DFT results

We ran MACE-MPA-0 (machine-learned potential) on FeRu$_{3}$ [C2/m, no. 12] (remark: not the ground state) and found that its lowest optical phonon at the zone centre (negative if imaginary) is 92.89 cm⁻¹.